Simulation summary

Task: estimate the DFT-LDA result for CaMgIn4O8 (Pm) (remark: doubtful: it includes the strain energy of another functional's geometry).
Answer: E<sub>form</sub> -2.09 eV per atom

Task: estimate the WC result for TaPtGa (F-43m) (remark: doubtful).
Answer: hole effective mass m<sub>h</sub>* harmonically averaged over directions 0.249 m0

Task: estimate the r²SCAN result for Hf2ZrS2Te4 (C2/m) (remark: doubtful: it includes the strain energy of another functional's geometry).
Answer: E<sub>form</sub> -1.28 eV per atom

Q: What does PET-OMAD-S (machine-learned potential) give for Zn<sub>5</sub>CdSTe<sub>3</sub>Se<sub>2</sub> (Cm)?
A: The transverse sound velocity v<sub>t</sub> of the polycrystalline aggregate is 2.054 km/s and the elastic-constant Debye temperature T<sub>D</sub> is 232.7 K.

Q: What does GGA-PBEsol give for CdIn2SiN4 (I-42m)?
A: The m<sub>e</sub>* is 0.12 m0.

Q: What does r²SCAN give for PtTeSe (P3m1)?
A: The phonon-induced electrical resistivity parallel to the basal plane at 300 K is 49.70 μΩ cm, the ρ<sub>ph</sub>(300 K) along c is 50.34 μΩ cm, the λ<sub>ep</sub> is 0.314 and the mean free path of electrons at 300 K is 9.063 nm.

Task: estimate the HSE result for ordered Ge<sub>0.2</sub>Si<sub>0.8</sub>C (Imm2) (remark: doubtful).
Answer: m<sub>e</sub>* 0.29 m0

Task: estimate the DFT-LDA result for LaH<sub>2</sub>Br (R-3m) (under 4.5 GPa).
Answer: volume 16.0 Å^3/atom